First-principles data

amorphous SiO2 with 4.1 OH/nm², reaction O-[C3H9Si]* + RuCpEt(CO)2 → O-Ru(C5H5)(CO)2* + [C3H9Si]Et (RuCpEt(CO)2 = dicarbonyl(cyclopentadienyl)(ethyl)ruthenium) at a full inhibitor layer of (dimethylamino)trimethylsilane (bound by SiMe3(NMe2) + H* → SiC3H9* + C2H7N; 2.8 per nm²), less one molecule per cell,, supercell area 1.45 nm², p_gas = 10 Pa / transition-state theory on ωB97M-V//r²SCAN+rVV10 (remark: not checked against measurements; from a constrained structure, not a true saddle; one patch of a glass that a learned potential made; the slab has a lower form; with estimated vibrations) / log10 of the rate constant of the reaction from the adsorbed state in s⁻¹ (250 °C) -34.4